First-principles data

Compound; Symmetry; Method; Remark; TeO2–SeO2 mixing energy (P41212 endmembers as reference) [meV per atom]
TeSe3O8; C2; r2SCAN+D3(BJ)-ATM; doubtful: it includes the strain energy of another functional's geometry; -12.59